formula; space group; case; observed; method; calculated electronic band gap [eV]
brownmillerite Sr2In2O5; Ima2; ε_[010] = -1%, uniaxial; -; DFT-HSE06; 2.35
rhombohedral perovskite BiAlO3; -; +2.4% [11-20] uniaxial strain, lateral dimensions fixed; -; DSH; 4.86
Cs2AgAuCl5F; Fmm2; -; -; DFT-r2SCAN; 0.82
monoclinic C8H8I4; P21/c; cell parameters taken from C8H8Br4; -; HSEsol+SOC; 3.33
trigonal In2Al4As5P; P3m1; -; -; DFT-HSE06; 1.75
cubic SnHg3S4; P-43m; +2% (001) biaxial strain, out-of-plane dimension fixed; -; evGW0@PBEsol; 0.93
orthorhombic LaZrAgN; Cmcm; +2% (100) biaxial strain, out-of-plane dimension fixed; -; r²SCAN-L; 0.00
paramontroseite vanadium dioxide; -; -; VO2 (P21/c): band gap = 0.6 eV; PBEsol+DMFT; 0.00
monoclinic Sn2Si4GeC; Pm; +2.25% shear, axes [001] and [010]; -; DFT-HSE06; 0.00
Al5NAs2Sb2; Cm; at 1 GPa; -; DFT-r2SCAN; 0.00
ilmenite-type zinc metatitanate; R-3; ε_[0001] = +1%, uniaxial; unstrained ZnTiO3 (R-3): band gap = 3.1 eV; DD-RSH-CAM; 5.98
orthorhombic Au5Al; Pmmn; -; -; DFT-PBEsol; 0.00